Cl substituting for S (site 4 of 4) in TaMo3S8 in P-6m2 (1 in 24) was studied in PBE (remark: doubtful), where its mean density of states in a window of roughly ±0.4 eV centred on EF equals 0.325 states/eV per atom.

Within PBEsol, oxygen on the nitrogen site (site 2 of 2) in delta-molybdenum mononitride in P6_3mc, hexagonal (1 in 16) is found to have a mean density of states in a window of roughly ±0.4 eV centred on EF of 0.383 states/eV per atom.

Manganese on the titanium site in C14 Laves phase TiFe2 in P6_3/mmc, hexagonal (25% Mn) was studied in WC (remark: doubtful), where its mean density of states in a window of roughly ±0.4 eV centred on EF equals 1.025 states/eV per atom, its spin polarization P close to the Fermi level equals 0.94 %, its net spin magnetization integrated over the cell equals 15.06 μ_B and its maximum spin magnetic moment on a single atom equals 3.263 μ_B.

Within GFN1-xTB (tight binding), antimony on the silicon site (3-fold site) in Si2CGe in R3m, rhombohedral (12.5% Sb) is found to have a mean density of states in a window of roughly ±0.4 eV centred on EF of 0.221 states/eV per atom.

Within LDA, Cl substituting for Br in a sheet of Y2C2IBr (1 in 4) is found to have a mean density of states in a window of roughly ±0.4 eV centred on EF of 0.262 states/eV per atom.

A neutral P-on-Au antisite in Sr2AgAuP2 in P-6m2 (24-atom cell) was studied in PBE, where its mean density of states in a window of roughly ±0.4 eV centred on EF equals 0.167 states/eV per atom.

Within r2SCAN+rVV10, carbon on the nitrogen site (site 4 of 4) in Hf2Ti5N7 in C2/m, monoclinic (14.3% C) is found to have a mean density of states in a window of roughly ±0.4 eV centred on EF of 0.366 states/eV per atom.

A neutral missing tellurium atom (site 2 of 2) in scandium monotelluride in P6_3/mmc, hexagonal (32-atom cell) was studied in r2SCAN, where its mean density of states in a window of roughly ±0.4 eV centred on EF equals 0.731 states/eV per atom.